First-principles data

r2SCAN+rVV10 run on Li2Mg22N7F25 (P4/mmm) finished: EST(h⁺) = 1.37 eV, STH level depth = 2.75 eV
r2SCAN+rVV10 run on SeO2 (Ama2) finished: EST(h⁺) = 0.48 eV, STH level depth = 1.53 eV
DFT-r2SCAN run on Na2MoO4 (Fd-3m) finished: EST(h⁺) = 0.64 eV, STH level depth = 1.62 eV
r2SCAN+rVV10 run on Rb10K9In(N3)20 (P1) finished: EST(h⁺) = 1.21 eV, STH level depth = 2.45 eV
DFT-r2SCAN run on Sr4Ce4O11(O2) (Pm) finished: EST(h⁺) = 0.90 eV, STH level depth = 1.99 eV
r2SCAN+rVV10 run on TlInF4 (P21/m) finished: EST(h⁺) = 1.18 eV, STH level depth = 2.57 eV
r2SCAN+rVV10 run on Rb8HBr4F3 (R-3m) finished: EST(h⁺) = 0.71 eV, STH level depth = 1.55 eV
DFT-r2SCAN run on Mg2Zn9GeF24 (C2/m) finished: EST(h⁺) = 1.74 eV, STH level depth = 3.35 eV
DFT-r2SCAN run on K2C2O4·H2O (C2/c) finished: EST(h⁺) = 1.34 eV, STH level depth = 3.36 eV
DFT-r2SCAN run on Rb2CaHgF6 (R3) finished: EST(h⁺) = 1.56 eV, STH level depth = 3.36 eV
DFT-r2SCAN run on BaHSi2B2O8F (Cm) finished: EST(h⁺) = 0.63 eV, STH level depth = 2.20 eV